Calculated properties

We ran r2SCAN+rVV10 on the C11b MoSi2(110) / one sheet of graphene / C11b MoSi2(110) junction (from the bottom layer upward, supercells of 4:13:4 surface cells, maximum applied strain 1.1%, layer-to-layer rotations of 16° then 16° in the close-packed rows, zigzag rows for the sheet) (remark: an idealized interface) and found that its net areal charge density σ_Bader of the lower MoSi2 is 0.5 e/nm², its net Bader charge per area of the graphene is -1.1 e/nm² and its net Bader charge per unit area of the upper MoSi2 is 0.5 e/nm².
When the MoSi2–TiN–MoSi2 sandwich (electrodes: C11b (110), interlayer: Ti-terminated NaCl-structure (111), 7 atomic planes) (layers given from bottom to top, coincidence supercell of 3:7:3 surface cells, strain ≤ 0.8%, close-packed directions rotated by 19° then 19° from one crystal to the next) is calculated with r2SCAN meta-GGA (remark: an idealized interface), the net areal charge density σ_Bader of the lower MoSi2 is -6.1 e/nm², the total Bader net charge of the TiN divided by cross-sectional area is 12.3 e/nm² and the net Bader charge per unit area of the upper MoSi2 is -6.1 e/nm².
We ran r2SCAN meta-GGA on the C11b MoSi2(110) / C54 TiSi2(001) junction (listed from the bottom up, strained by up to 2.8%, close-packed rows parallel, with a the shortest axis and c the longest) (remark: an idealized interface) and found that its net areal charge density σ_Bader of the lower MoSi2 is -1.6 e/nm² and its net Bader charge per unit area of the upper TiSi2 is 1.6 e/nm².